DFT results

When C18H18N8Pd (P-1) is calculated with r2SCAN+rVV10, the hole effective mass mh* at 6° from the (100) normal is 4.6 m0, the hole effective mass at 16° from [011] is 23 m0 and the hole effective mass at 9° from [01−1] is 48 m0.
We ran r2SCAN+rVV10 on ZrN₂I₄ (P-1) and found that its hole eff. mass (a direction) is 0.35 m0, its effective hole mass along a direction 10 degrees from the crystallographic b axis is 2.5 m0 and its hole effective mass mh* at 10° from the (001) normal is 7.3 m0.
When Tl2BaCeCl8 (Pmmm) is calculated with r2SCAN+rVV10, the effective hole mass parallel to b is 0.74 m0, the hole eff. mass (a direction) is 1.3 m0 and the c-axis hole effective mass is 1.7 m0.
When Ag₂Al₂Te₃S (C2) is calculated with r2SCAN+rVV10, the hole effective mass mh* at 24° from the (001) normal is 0.26 m0, the effective hole mass parallel to b is 0.73 m0 and the mh at 24° to [100] is 2.4 m0.
When Sm₃Si₂O₈Cl (Pnma) is calculated with r²SCAN, the hole eff. mass (a direction) is 1.5 m0, the c-axis hole effective mass is 3.5 m0 and the effective hole mass parallel to b is 47 m0.
When Ba₇Sb₄O (C2/m) is calculated with r2SCAN+rVV10, the hole effective mass mh* at 3° from the (100) normal is 1.9 m0, the effective hole mass parallel to b is 2.5 m0 and the hole effective mass at 3° from the c axis is 3.7 m0.
We ran r²SCAN on Ba₃Sr₂CaO₆ (C2/m) and found that its hole effective mass at 3° from [10−1] is 0.94 m0, its hole effective mass at 3° from [101] is 4.2 m0 and its effective hole mass parallel to b is 8.7 m0.
When HgUCl₄ (C2/c) is calculated with r2SCAN+rVV10, the c-axis hole effective mass is 0.49 m0, the mh* normal to the bc plane is 17 m0 and the effective hole mass parallel to b is 27 m0.
We ran r²SCAN on SnGeO3 (R-3) and found that its effective hole mass parallel to the ab plane is 1.2 m0 and its c-axis hole effective mass is 1.7 m0.
We ran r2SCAN+U on CaNi₃(CO₃)₄ (R32) and found that its effective hole mass parallel to the ab plane is 2.1 m0 and its c-axis hole effective mass is 5.7 m0.
We ran r²SCAN on Mg₂CdO₃ (P-3m1) and found that its effective hole mass parallel to the ab plane is 2.8 m0 and its c-axis hole effective mass is 1.2 m0.
We ran r2SCAN+rVV10 on RbSrBrCl2 (P4/mbm) and found that its effective hole mass parallel to the ab plane is 2.7 m0 and its c-axis hole effective mass is 16 m0.
We ran r2SCAN+rVV10 on RbK2InI4 (P2/m) and found that its hole effective mass mh* at 9° from the (001) normal is 1.6 m0, its effective hole mass parallel to b is 4.2 m0 and its mh at 9° to [100] is 5.3 m0.
We ran r²SCAN on LaCrS₃ (Pnma) and found that its effective hole mass parallel to b is 0.36 m0, its hole eff. mass (a direction) is 0.44 m0 and its c-axis hole effective mass is 1.7 m0.
We ran r²SCAN on ε-Bi₂O₃ (Pccn) and found that its effective hole mass parallel to b is 0.64 m0, its hole eff. mass (a direction) is 1.7 m0 and its c-axis hole effective mass is 4.3 m0.
When InGeF₃ (P2₁) is calculated with r2SCAN+rVV10, the [101] hole mass is 0.75 m0, the effective hole mass parallel to b is 2.4 m0 and the hole effective mass at 2° from [10−1] is 6.4 m0.
When CsCrI₃ (Pbcn) is calculated with r2SCAN+U+rVV10, the hole eff. mass (a direction) is 2.1 m0, the effective hole mass parallel to b is 3.3 m0 and the c-axis hole effective mass is 20 m0.
When CaIn₂O₄ (Pnma) is calculated with r²SCAN, the c-axis hole effective mass is 3.0 m0, the effective hole mass parallel to b is 4.4 m0 and the hole eff. mass (a direction) is 9.2 m0.
We ran r2SCAN+U on LiAgMoCl₆ (P-31c) and found that its effective hole mass parallel to the ab plane is 3.2 m0 and its c-axis hole effective mass is 1.3 m0.
We ran r2SCAN+U on GaV₂O₅ (P-1) and found that its hole eff. mass (a direction) is 7.6 m0.
We ran r²SCAN on K2S2O8 (P-1) and found that its effective hole mass along a direction 9 degrees from the crystallographic b axis is 18 m0, its hole effective mass at 8° from the c axis is 41 m0 and its hole effective mass mh* at 2° from the (100) normal is 43 m0.
When Mg₃CdTe₄ (P-4m2) is calculated with r2SCAN+rVV10, the effective hole mass parallel to the ab plane is 0.81 m0 and the c-axis hole effective mass is 1.3 m0.
We ran r²SCAN on PbMgS₂ (R-3m) and found that its effective hole mass parallel to the ab plane is 0.54 m0 and its c-axis hole effective mass is 0.23 m0.
We ran r2SCAN+rVV10 on BaEuSiS₄ (P2₁/m) and found that its effective hole mass parallel to b is 28 m0.
We ran r2SCAN+U on CsCoRhF₆ (Imma) and found that its hole eff. mass (a direction) is 8.2 m0, its effective hole mass parallel to b is 18 m0 and its c-axis hole effective mass is 22 m0.
We ran r2SCAN+U on RaCoTeO₆ (C2) and found that its hole effective mass at 7° from [10−1] is 5.4 m0, its effective hole mass parallel to b is 9.8 m0 and its hole effective mass at 17° from [101] is 18 m0.
We ran r2SCAN+rVV10 on TlCaTmBr₆ (P-31c) and found that its effective hole mass parallel to the ab plane is 0.82 m0 and its c-axis hole effective mass is 0.76 m0.
We ran r²SCAN on MgZnPtO₄ (Imma) and found that its c-axis hole effective mass is 1.5 m0, its hole eff. mass (a direction) is 1.6 m0 and its effective hole mass parallel to b is 2.5 m0.
We ran r2SCAN+rVV10 on FrBeCl₃ (C2/m) and found that its effective hole mass parallel to b is 3.6 m0, its hole effective mass mh* at 6° from the (001) normal is 7.5 m0 and its mh at 6° to [100] is 33 m0.
When SrLuCuS3 (Cmcm) is calculated with r²SCAN, the hole eff. mass (a direction) is 0.54 m0, the c-axis hole effective mass is 1.3 m0 and the effective hole mass parallel to b is 2.4 m0.
When CsRbBr₂ (P4/mmm) is calculated with r2SCAN+rVV10, the effective hole mass parallel to the ab plane is 2.0 m0 and the c-axis hole effective mass is 3.0 m0.
When BaSrCaWO₆ (P-1) is calculated with r²SCAN, the hole effective mass at 23° from [110] is 5.4 m0, the hole effective mass at 18° from [10−1] is 7.1 m0 and the hole effective mass at 11° from [1−10] is 15 m0.